{"compound": "hexagonal AsBaRb", "space_group": "P-62m", "method": "DFT (PBEsol)", "density [g cm⁻³]": 4.568, "average nearest-neighbor distance ⟨d_NN⟩ [angstrom]": 3.375, "unit-cell parameter a [angstrom]": 8.681, "cell parameter along the c axis [angstrom]": 4.975, "mean bond length between the Rb site and its 12 nearest neighbours [angstrom]": 3.697}
{"compound": "orthorhombic Cu2Ru", "space_group": "Cmcm", "method": "r2SCAN meta-GGA", "density [g cm⁻³]": 10.18, "average nearest-neighbor distance ⟨d_NN⟩ [angstrom]": 2.477, "unit-cell parameter a [angstrom]": 7.972, "unit-cell edge length b [angstrom]": 4.432, "cell parameter along the c axis [angstrom]": 4.215, "mean bond length between the Ru site and its 12 nearest neighbours [angstrom]": 2.604}